We ran PET-OMAD-S (machine-learned potential) on NbLaSi₃ in #194 and found that its compression modulus is 119 GPa.

When Zn₅Mg₂Te₇ in #160 is calculated with GGA-PBEsol, the compression modulus is 45 GPa.